{"formula": "LaRh2B2", "sg": "I4/mmm", "case": "(001) slab", "xc": "PBEsol", "surface energy [J/m2]": 1.57}
{"formula": "Ta7B2C6", "sg": "P-3m1", "xc": "r2SCAN", "shear modulus [GPa]": 222, "Young's modulus [GPa]": 546}
{"formula": "CsLiB2C14", "sg": "Pmmm", "xc": "r2SCAN", "shear modulus [GPa]": 74, "Young's modulus [GPa]": 182}
{"formula": "CaScAlSiO6", "sg": "P2_1/c", "xc": "r2SCAN", "net magnetic moment [μB/atom]": 0.00}
{"formula": "La15Pt7Ge9", "sg": "P2_1/m", "xc": "r2SCAN", "volume [Å³/atom]": 26.5}
{"formula": "Mn5AlB4", "sg": "Pmmm", "case": "element: Al", "xc": "r2SCAN", "surface energy of the lowest termination of the easiest face [J/m²]": 1.83}
{"formula": "HfZrOs2Ir2Al2", "sg": "P-4m2", "case": "(112) slab", "xc": "r2SCAN", "work function [eV]": 4.47}
{"formula": "Ac4Be3O9", "sg": "R32", "xc": "HSE06", "calculated least direct gap [eV]": 5.57, "calculated band gap with spin-orbit coupling [eV]": 5.48}
{"formula": "BaCu2O4", "sg": "C2/m", "xc": "r2SCAN", "volume [Å³/atom]": 15.7}
{"formula": "VSi2O6", "sg": "P-1", "case": "element: Li", "xc": "r2SCAN+U", "mean binding energy of Li in the voids [eV]": 2.82, "mean voltage on filling with Li [V]": 2.82, "swelling on filling with Li [%]": 0.9, "energy above rivals once filled with Li [meV per atom]": 22}
{"formula": "La3N2", "sg": "Fddd", "xc": "r2SCAN+rVV10", "largest atomic moment [μB]": 0.08, "magnetisation [T]": 0.13, "size of the spin polarisation at Fermi level [%]": 6}
{"formula": "LiCa4YMg2S8", "sg": "C2/m", "xc": "r2SCAN", "electronic permittivity by r2SCAN": 4.86}
{"formula": "BaMg3CdTe5", "sg": "P2_13", "xc": "HSE06", "calculated least direct gap [eV]": 2.66}
{"formula": "Ca2MgSc2HfO8", "sg": "P2_1/c", "case": "(012) slab", "xc": "r2SCAN", "remark": "may be polar", "surface energy [J/m2]": 1.56}
{"formula": "TlCa15ScSi7O32", "sg": "Pm", "xc": "PBE0", "formation energy [eV/atom]": -3.06}
{"formula": "B1 SrTe", "xc": "r2SCAN", "volume [Å³/atom]": 37.7}
{"formula": "LiHgI3", "sg": "I-4", "case": "tellurium dopant on an iodine site (Te_I)", "xc": "the study of a defect (r2SCAN+rVV10, against HSE06's band edges)", "defect's formation energy in mid-gap, under the growth that favours it [eV]": 0.90}
{"formula": "Gd4Pt2N", "sg": "Fd-3m", "xc": "r2SCAN", "density [g/cm³]": 11.59, "energy above competing phases [meV/atom]": 67, "cohesive energy [eV/atom]": 5.81, "states at Fermi level [per eV per atom]": 0.56}
{"formula": "Sr7Sn23Sb2O32", "sg": "P1", "xc": "HSE06", "formation energy [eV/atom]": -1.56}
{"formula": "CsSi3P3", "sg": "C2/m", "xc": "r2SCAN+rVV10", "bulk modulus [GPa]": 47}
{"formula": "CaThGe2", "sg": "Cmcm", "xc": "r2SCAN", "formation energy [eV/atom]": -0.78}
{"formula": "natisite-type Li2TiGeO5", "xc": "r2SCAN", "volume [Å³/atom]": 10.7}
{"formula": "LiBaP", "sg": "P-6m2", "case": "(10-11) surface", "xc": "r2SCAN", "remark": "may be polar", "surface energy [J/m2]": 0.81}
{"formula": "CuZn10Ga3Al4TaV5N24", "sg": "P1", "xc": "r2SCAN", "bulk modulus [GPa]": 180}
{"formula": "magnetoplumbite-type SrGa12O19", "case": "(10-12) slab", "xc": "r2SCAN", "surface energy [J/m2]": 1.49}
{"formula": "Ag5CuV2O8", "sg": "P1", "case": "(11-2) slab", "xc": "r2SCAN", "surface energy [J/m2]": 0.49}
{"formula": "AlHfTa5O16", "sg": "P2", "xc": "r2SCAN", "density [g/cm³]": 8.59, "cohesive energy [eV/atom]": 7.29}
{"formula": "Tl4WO5", "sg": "P4/n", "xc": "r2SCAN", "density [g/cm³]": 9.84, "cohesive energy [eV/atom]": 4.49}
{"formula": "Bi4Co6O19", "sg": "I23", "xc": "r2SCAN", "density [g/cm³]": 7.94, "energy above competing phases [meV/atom]": 44, "cohesive energy [eV/atom]": 4.27, "states at Fermi level [per eV per atom]": 0.30}
{"formula": "LiLuO2", "sg": "I4_1/amd", "xc": "r2SCAN", "calculated least direct gap [eV]": 4.62}
{"formula": "MgPt2Si", "sg": "P63/mmc", "xc": "r2SCAN", "formation energy [eV/atom]": -0.80}
{"formula": "Ba3Pb2(BO3)3Br", "sg": "C222_1", "xc": "r2SCAN+rVV10", "net magnetic moment [μB/atom]": 0.00}